Calculated properties

- InScY2N4 (space group Cmmm, orthorhombic), -1% uniaxial strain along [010]: SevenNet-l3i5 (machine-learned potential) lowest optical phonon frequency at Γ (imaginary shown as negative) 103.6 cm^-1